Calculated properties

Compound & Method & Remark & Energy barrier for the exchange mechanism with a surface atom [eV] \\
\hline
Cu self-adatom on Cu(100) with 25 at.% Zr in the outermost layer & PBEsol & not checked against measurements; the adatom is metastable, as it's lower once it enters or rearranges the surface; the adatom is partly embedded, or the surface buckles under it; the added element's arrangement is assumed & 0.285 \\